First-principles data

* Ga2 Ge2 O7 [P2₁/c, monoclinic]: HSE06 computed largest spacing between adjacent energy levels near the Fermi level 4.554 eV, computed occupied-unoccupied gap 4.554 eV
* Cd1 Cl3 Fr1 [Pm3̄m, cubic]: r2SCAN+D3(BJ) computed largest spacing between adjacent energy levels near the Fermi level 2.478 eV, computed occupied-unoccupied gap 2.478 eV
* ordered Hg₀.₅Zn₀.₅Se [P4̄m2, tetragonal]: r2SCAN0 computed largest spacing between adjacent energy levels near the Fermi level 1.713 eV, computed occupied-unoccupied gap 1.713 eV
* ordered Cd₀.₃₇₅Zn₀.₆₂₅S₀.₆₂₅Se₀.₃₇₅ [Cm, monoclinic], neutral Vac_Zn defect (site 4 of 5), 32-atom cell: HSE06 (remark: doubtful: the moment doesn't fit the electron count, so bands are partly filled on this k-mesh) computed largest spacing between adjacent energy levels near the Fermi level 1.990 eV, computed occupied-unoccupied gap 0.000 eV, net spin magnetisation per cell 1 Bohr magnetons, largest local spin magnetic moment μ_spin 0.247 Bohr magnetons